low-density amorphous InGaZnO4 (5.24 g/cm³), O atom (bonded to 1 In and 3 Zn; 3.35 Å from the defect) at interstitial H (charge +1; as a hydroxyl; nearest metals Ga at 2.3 Å, Zn at 2.5 Å, In at 2.6 Å, Ga at 2.8 Å and Zn at 3.4 Å)
functional: DFT-r2SCAN
remark: not checked against measurements; a learned potential made the glass; includes a lasting rearrangement of the glass; without the cell's charged background, about 0.2 eV higher per unit of positive charge; with the core hole its sign may differ
initial-state oxygen 1s core-electron binding energy minus its mean value in the film without defects: 0.21 eV
initial-state ΔBE(O 1s) vs. the same atom without the defect: -0.06 eV